Formula & System & Theory & Remark & Result \\
\hline
α-cristobalite SiO$_2$(101) with a single-silanol surface concentration of 4.9 × 10¹⁴ cm⁻² & reaction O-H* + SiH3(NMe2) → O-SiH3* + HNMe2 (first ligand exchange), 1.63 nm² cell & HSE06-D3(BJ)//r2SCAN+rVV10 with a ωB97M-V cluster correction & r2SCAN+rVV10 missed its lab check on barriers & forward barrier from the adsorbed state 0.30 eV; transition state energy E$_{TS}$ referenced to the non-interacting reactants -0.41 eV; reverse activation energy relative to the adsorbed products 1.01 eV; overall E$_a$ (max. rise from any state to a later state, incl. desorption) 0.74 eV \\
H-covered Si(001)-2×1 with rebonded SB steps & reaction Si2H6(g) + H* → SiH3* + SiH4(g) (exchange with a surface group; the molecule's Si atom gives one of its own H atoms to the leaving group, and takes the surface's) at a surface Si atom that is rebonded to a step, 4.73 nm² cell & r2SCAN+rVV10 & not checked against measurements & E$_a$ (relative to the adsorbed state) 1.84 eV; relative energy of the transition state (zero = separated reactants) 1.46 eV; reverse activation energy from the adsorbed products 1.95 eV; effective energy barrier including the desorption step (largest climb from any state to any later state) 1.84 eV \\